When the reaction Cu(acac)2(g) + 2 Al(CH3)3(g) → Cu(s) + 2 Al(acac)(CH3)2(g) + 2 CH3(g) (acac: acetylacetonate) is calculated with optB88-vdW//rev-vdW-DF2 (remark: this method missed its lab check, putting depositions too far uphill), the E_elec(products) − E_elec(reactants) is -1.72 eV, the ΔG at 200 °C with each gas at 1 bar is -2.30 eV, the ΔG at 300 °C with each gas at 1 bar is -2.40 eV and the ΔG at 400 °C with each gas at 1 bar is -2.49 eV.
When the reaction WH2Cp2(g) + 5 HCHO(g) → W(s) + 5 C2H2(g) + 5 CO(g) + 6 H2(g) is calculated with r²SCAN+rVV10//rev-vdW-DF2 (remark: this method missed its lab check, putting depositions too far uphill), the E_elec(products) − E_elec(reactants) is 13.24 eV, the ΔG at 200 °C with each gas at 1 bar is 4.96 eV, the ΔG at 300 °C with each gas at 1 bar is 3.51 eV and the ΔG at 400 °C with each gas at 1 bar is 2.05 eV.
When the reaction Co(EtCp)2(g) + 5 CH3CH2OH(g) → Co(s) + 5 CH3CHO(g) + 7 C2H4(g) is calculated with r²SCAN+rVV10//rev-vdW-DF2 (remark: this method missed its lab check, putting depositions too far uphill), the E_elec(products) − E_elec(reactants) is 7.15 eV, the ΔG at 200 °C with each gas at 1 bar is 1.45 eV, the ΔG at 300 °C with each gas at 1 bar is 0.44 eV and the ΔG at 400 °C with each gas at 1 bar is -0.57 eV.
We ran RPBE//rev-vdW-DF2 on the reaction Co(acac)3(g) + 2 SiH3CH3(g) → CoSi2(s) + 11/5 CH2CCCCH2(g) + 6 CO(g) + 121/10 H2(g) (acac: acetylacetonate) (remark: this method missed its lab check, putting depositions too far uphill) and found that its E_elec(products) − E_elec(reactants) is 15.97 eV, its ΔG at 200 °C with each gas at 1 bar is 1.76 eV, its ΔG at 300 °C with each gas at 1 bar is -0.65 eV and its ΔG at 400 °C with each gas at 1 bar is -3.08 eV.
We ran optB88-vdW//rev-vdW-DF2 on the reaction Ni(acac)2(g) + 8 H2O2(g) → Ni(s) + 10 CO2(g) + 15 H2(g) (acac: acetylacetonate) (remark: this method missed its lab check, putting depositions too far uphill) and found that its E_elec(products) − E_elec(reactants) is -19.23 eV, its ΔG at 200 °C with each gas at 1 bar is -31.31 eV, its ΔG at 300 °C with each gas at 1 bar is -33.21 eV and its ΔG at 400 °C with each gas at 1 bar is -35.13 eV.
When the reaction RuCl2(CO)3(g) + 5/3 Al(CH3)3(g) → RuAl(s) + 2/3 AlCl3(g) + 5/2 C2H6(g) + 3 CO(g) is calculated with r²SCAN+rVV10//rev-vdW-DF2 (remark: this method missed its lab check, putting depositions too far uphill), the E_elec(products) − E_elec(reactants) is -2.68 eV, the ΔG at 200 °C with each gas at 1 bar is -4.33 eV, the ΔG at 300 °C with each gas at 1 bar is -4.68 eV and the ΔG at 400 °C with each gas at 1 bar is -5.01 eV.
We ran optB88-vdW//rev-vdW-DF2 on the reaction Mo((CH3)3CN)2(N(CH3)2)2(g) + 5 SiHCl3(g) → MoSi2(s) + 3 SiCl4(g) + 2 CH3C(CH2)CH3(g) + 4 HCN(g) + 6 H2(g) + 3 HCl(g) (remark: this method missed its lab check, putting depositions too far uphill) and found that its E_elec(products) − E_elec(reactants) is 10.13 eV, its ΔG at 200 °C with each gas at 1 bar is 0.91 eV, its ΔG at 300 °C with each gas at 1 bar is -0.69 eV and its ΔG at 400 °C with each gas at 1 bar is -2.29 eV.
We ran rev-vdW-DF2 on the reaction Pt(acac)2(g) + 5 H2(g) → Pt(s) + 4 CO(g) + 6 CH4(g) (acac: acetylacetonate) (remark: this method missed its lab check, putting depositions too far uphill) and found that its E_elec(products) − E_elec(reactants) is -1.25 eV, its ΔG at 200 °C with each gas at 1 bar is -4.36 eV, its ΔG at 300 °C with each gas at 1 bar is -5.05 eV and its ΔG at 400 °C with each gas at 1 bar is -5.72 eV.
We ran rev-vdW-DF2 on the reaction 1/2 [ScCl3]2(g) + 4 SiH4(g) → ScSi(s) + 3 SiH3Cl(g) + 7/2 H2(g) (remark: this method missed its lab check, putting depositions too far uphill) and found that its E_elec(products) − E_elec(reactants) is 1.11 eV, its ΔG at 200 °C with each gas at 1 bar is 0.02 eV, its ΔG at 300 °C with each gas at 1 bar is -0.18 eV and its ΔG at 400 °C with each gas at 1 bar is -0.40 eV.
We ran rev-vdW-DF2 on the reaction 2 MoH2Cp2(g) + (CH3)3CNH2(g) → Mo2N(s) + 61/14 CpH(g) + 31/14 CH4(g) (remark: this method missed its lab check, putting depositions too far uphill) and found that its E_elec(products) − E_elec(reactants) is -0.33 eV, its ΔG at 200 °C with each gas at 1 bar is -3.18 eV, its ΔG at 300 °C with each gas at 1 bar is -3.75 eV and its ΔG at 400 °C with each gas at 1 bar is -4.31 eV.
We ran optB88-vdW//rev-vdW-DF2 on the reaction 4 TiCpCl3(g) + 30 H2(g) → Ti(s) + 3 TiCl4(g) + 20 CH4(g) (remark: this method missed its lab check, putting depositions too far uphill) and found that its E_elec(products) − E_elec(reactants) is -18.78 eV, its ΔG at 200 °C with each gas at 1 bar is -9.14 eV, its ΔG at 300 °C with each gas at 1 bar is -8.05 eV and its ΔG at 400 °C with each gas at 1 bar is -6.86 eV.
When the reaction Pt(CH2CHCH2)2(g) → Pt(s) + 7/2 C(s) + 5/2 CH4(g) is calculated with rev-vdW-DF2 (remark: this method missed its lab check, putting depositions too far uphill), the E_elec(products) − E_elec(reactants) is -4.15 eV, the ΔG at 200 °C with each gas at 1 bar is -4.97 eV, the ΔG at 300 °C with each gas at 1 bar is -5.13 eV and the ΔG at 400 °C with each gas at 1 bar is -5.27 eV.